First-principles data

| compound | space group | case | method | remark | formation enthalpy [eV] |
|---|---|---|---|---|---|
| Ti₅Co₄Pd | P4/mmm, tetragonal | neutral titanium-site vacancy (V_Ti) (site 3 of 3), 40-site supercell, all Δμ = 0 relative to the elemental phases | r2SCAN | doubtful: it includes the strain energy of another functional's geometry | 2.12 |
| Sc₂CoGa | Fm3̄m, cubic | neutral scandium-on-gallium antisite (Sc_Ga), 32-site supercell, all Δμ = 0 relative to the elemental phases | HSE06 | not the ground state; doubtful: it includes the strain energy of another functional's geometry | 3.56 |
| FeCoPtNi | I4̄m2, tetragonal | neutral nickel-on-platinum antisite (Ni_Pt), 32-site supercell, all Δμ = 0 relative to the elemental phases | SevenNet-l3i5 (machine-learned potential) | - | 0.19 |
| YPt₃Ni₂ | P6/mmm, hexagonal | neutral hydrogen in an interstitial position (Hᵢ), 36-site supercell, all Δμ = 0 relative to the elemental phases | PBEsol | - | 0.37 |
| ordered Mg₀.₅Zn₀.₅Sn₂O₃ | - | neutral magnesium-on-tin antisite (Mg_Sn) (site 3 of 4) in a sheet, 36-site supercell, all Δμ = 0 relative to the elemental phases | HSE06 | - | -2.36 |
| KAgRuF₆ | P312, trigonal | neutral potassium self-interstitial (Kᵢ), 27-site supercell, all Δμ = 0 relative to the elemental phases | r2SCAN+D3(BJ) | doubtful: it includes the strain energy of another functional's geometry | -3.25 |
| Ti₂VMo₅N₄ | Pmm2, orthorhombic | neutral titanium-site vacancy (v_Ti) (site 2 of 2), 24-site supercell, all Δμ = 0 relative to the elemental phases | r2SCAN | - | 3.53 |
| ordered In₀.₅Ga₀.₅As₀.₅Sb₀.₅ | P4̄m2, tetragonal | neutral gallium-on-indium antisite (Ga_In), 32-site supercell, all Δμ = 0 relative to the elemental phases | mBEEF | doubtful: it includes the strain energy of another functional's geometry | -0.08 |
| NaBa₂Ta₃O₉ | P3̄m1, trigonal | neutral barium self-interstitial (Baᵢ), 30-site supercell, all Δμ = 0 relative to the elemental phases | PBEsol | - | 9.47 |
| Sc2Rh5P2 | P4/mmm | neutral P vacancy, 36-atom cell, from the pure elements | r2SCAN+SOC | doubtful: it includes the strain energy of another functional's geometry | 3.47 |
| NiGe₂ | Fm3̄m, cubic | neutral germanium-on-nickel antisite (Ge_Ni), nickel-rich, 24 atoms/cell | PBEsol | - | 2.58 |
| Nb₄InSiC₂ | P6̄m2, hexagonal | neutral silicon-site vacancy (V_Si), 32-site supercell, all Δμ = 0 relative to the elemental phases | r2SCAN | - | 1.84 |
| Y6ZnSe5 | C2/m | neutral Zn interstitial, 36-atom cell, from the pure elements | LDA | doubtful: it includes the strain energy of another functional's geometry | 2.07 |
| La2AuGe | P21/m | neutral Au-on-Ge antisite, 32-atom cell, from the pure elements | PBEsol | - | 0.19 |
| BaCuBi | P-6m2 | neutral Bi-on-Cu antisite, 24-atom cell, from the pure elements | optB88-vdW | - | 0.16 |
| CsSrBiBr₆ | P312, trigonal | neutral bromine-site vacancy (V_Br), 27-site supercell, all Δμ = 0 relative to the elemental phases | HSE06 | - | 2.60 |
| La8Ge5Sb | I-4 | neutral Sb-on-Ge antisite (site 2 of 2), 28-atom cell, from the pure elements | HSE06 | doubtful: it includes the strain energy of another functional's geometry | -0.81 |
| TaNb₄Ge₃ | C2/c, monoclinic | neutral niobium-on-germanium antisite (Nb_Ge) (next to 8 Nb and 2 Ta), 32-site supercell, all Δμ = 0 relative to the elemental phases | HSE06 | doubtful: it includes the strain energy of another functional's geometry | 2.45 |
| MgCdZnSe₃ | Cm, monoclinic | neutral selenium-site vacancy (V_Se) (next to 1 Cd, 1 Mg and 2 Zn), 36-site supercell, all Δμ = 0 relative to the elemental phases | PBEsol | - | 3.14 |
| Ru3CoRh2Al6 | Cmmm | neutral Ru vacancy (site 1 of 2), 36-atom cell, from the pure elements | r2SCAN+rVV10 | doubtful: it includes the strain energy of another functional's geometry | 1.99 |
| beta-MnO₂ | - | neutral oxygen-site vacancy (V_O), manganese-rich, 24 atoms/cell | PBEsol | - | 0.42 |
| LaZn₅Ga₇ | C2, monoclinic | neutral gallium-site vacancy (V_Ga) (next to 5 Ga, 2 La and 5 Zn), 26-site supercell, all Δμ = 0 relative to the elemental phases | r2SCAN | doubtful | -0.20 |
| Cs2NaScH6 | Fm-3m | neutral Na-on-Sc antisite, 40-atom cell, from the pure elements | r2SCAN | - | 6.13 |
| TiNbWRu | Pmmm, orthorhombic | neutral ruthenium-site vacancy (V_Ru), 32-site supercell, all Δμ = 0 relative to the elemental phases | r2SCAN+SOC | - | 3.55 |
| SrIn₄Ga₃ | P4/mmm, tetragonal | neutral strontium-site vacancy (V_Sr), 32-site supercell, all Δμ = 0 relative to the elemental phases | r2SCAN | - | 2.13 |
| RhBiS₂ | R3̄m, rhombohedral | neutral sulfur-on-rhodium antisite (S_Rh), 28-site supercell, all Δμ = 0 relative to the elemental phases | N12 | doubtful: it includes the strain energy of another functional's geometry | 3.23 |
| Sc₂CF₂ | - | neutral fluorine-site vacancy (V_F) in a sheet, 35-site supercell, all Δμ = 0 relative to the elemental phases | PBEsol | - | 6.10 |
| Pb₆SSe₄Te | P1, triclinic | neutral lead self-interstitial (Pbᵢ), 36-site supercell, all Δμ = 0 relative to the elemental phases | SOGGA11 | doubtful: it includes the strain energy of another functional's geometry | 1.94 |
| MgLaAu₄Zn₂ | R3̄m, rhombohedral | neutral magnesium-site vacancy (V_Mg), 32-site supercell, all Δμ = 0 relative to the elemental phases | HSE06 | doubtful: it includes the strain energy of another functional's geometry | 1.36 |
| RbPdCuF5 | Imma | neutral Pd vacancy, 32-atom cell, from the pure elements | HSE06 | doubtful: it includes the strain energy of another functional's geometry | 3.56 |
| RbH₄VO₂F₄ | C2/c, monoclinic | neutral hydrogen-site vacancy (v_H) (site 2 of 2), 24-site supercell, all Δμ = 0 relative to the elemental phases | r2SCAN-L | doubtful: it includes the strain energy of another functional's geometry | 0.98 |
| Ti₅Au₂Al | I4/mmm, tetragonal | neutral aluminum-on-titanium antisite (Al_Ti) (next to 2 Al, 4 Au and 6 Ti), 32-site supercell, all Δμ = 0 relative to the elemental phases | PBEsol | - | -0.01 |